Computed values

gaseous TaF5(PH3)⁻, doublet, anion of: pentafluoro(phosphine)tantalum by ωB97X-D3(BJ) → shortest distance from the central tantalum atom to a ligand fluorine atom 1.934 Å, max. central atom-ligand distance d(Ta-F) 1.989 Å, d(Ta–P) 2.586 Å, minimum F-Ta-F angle 87 deg, maximum F–Ta–F valence angle 175 deg, smallest fluorine–tantalum–phosphorus angle 79 deg
gaseous TaF5(NCMe), NCMe: acetonitrile by PBE0-D3(BJ) → min. d(Ta-F) (central atom–ligand) 1.843 Å, longest Ta-F bond length, centre to ligand 1.879 Å, d_Ta-N (central atom-ligand bond) 2.298 Å, IAO charge on the central Ta 2.19 e, QTAIM atomic charge q(Ta) at the central atom 3.28 e
gaseous TaF5(NHMe2)⁺, doublet, in loosely held pieces, cation of: (dimethylamine)pentafluorotantalum by ωB97X-D3(BJ) → shortest Ta–F distance 1.841 Å, d(Ta–N) 4.675 Å
gaseous TaF5(CO), name: carbonylpentafluorotantalum by ωB97X-D3(BJ) → shortest distance from the central tantalum atom to a ligand fluorine atom 1.843 Å, max. central atom-ligand distance d(Ta-F) 1.881 Å, d(Ta–C) 2.516 Å, smallest carbon–tantalum–fluorine angle 79 deg, largest ∠C–Ta–F 180 deg, minimum F-Ta-F angle 88 deg